First-principles data

- [Pb(C2H3O2)2(H2O)] in water, roughly square pyramidal, singlet, ligand bound by 4 carboxyl O; ligand, in any protonation state: acetate: ωB97M-V/SMD//B3LYP-D4 with no outer waters IAO net charge q(Pb) 1.27 e, mean intrinsic atomic orbital charge per acetate ligand -0.69 e, OH2 ligand group charge from intrinsic atomic orbital analysis 0.11 e, maximum hydrogen IAO charge 0.424 e
- aqueous [Pb(C3H4N2)2(H2O)4]²⁺, distorted pentagonal pyramidal, singlet, ligand bound by 2 ring N, protonated at ring N ×2; ligand, in any protonation state: pyrazole: ωB97M-V/SMD//B3LYP-D4 with no outer waters IAO net charge q(Pb) 1.24 e, mean intrinsic atomic orbital charge per pyrazole ligand 0.19 e, mean net charge per inner-sphere water molecule in the intrinsic atomic orbital basis 0.10 e, maximum hydrogen IAO charge 0.425 e